Simulation summary

r2SCAN predicts that SrScGa2 (P4/mmm) has an imaginary part of the interband dielectric function at 3 eV of 11 and an imaginary part of the interband dielectric function at 5 eV of 6.0.

r2SCAN predicts that Ga2Mo3O12 (Pbcn) has a mean Bader atomic volume of gallium of 6.7 Å3, a mean Bader atomic volume of molybdenum of 11.4 Å3 and a mean Bader atomic volume of oxygen of 17.3 Å3.

r2SCAN+rVV10 gives ZnInSnCl5 (C2/c) a NN Zn–Cl separation of 2.27 Å, a NN Sn–Cl separation of 2.73 Å and a NN In–Cl separation of 2.94 Å.

HSE06 gives ZnGaAlSe4 (I-4) a computed bandgap energy of 3.0 eV.